DFT results

We ran r2SCAN on NbSi4C5 (R3m) and found that its density is 3.956 g/cm³, its mean distance to the nearest neighbour is 1.911 Å, its lattice constant a is 3.131 Å, its lattice constant c is 39.35 Å and its mean distance from the Nb site to its 4 nearest neighbours is 2.072 Å.
When WV2HfO10 (P4) (under 10 GPa) is calculated with PBEsol, the onset of strong absorption (10 per μm) is 3.120 eV, the refractive index at 589 nm is 2.751, the extinction coefficient at 589 nm is 0.151 and the refractive index at 193 nm is 1.876.
We ran r2SCAN on BiIn2Zr12As (Fm-3) and found that its density is 7.527 g/cm³, its mean distance to the nearest neighbour is 2.890 Å, its lattice constant a is 11.24 Å and its mean distance from the As site to its 12 nearest neighbours is 3.039 Å.
We ran r2SCAN on Ca6LiNa2N3Se3 (C2/m) ((100) biaxial strain, ε_∥ = +3%, ε_⊥ = 0) and found that its energy relative to the unstrained cell is 15.90 meV/atom and its mean in-plane stress, positive in tension is 4.085 GPa.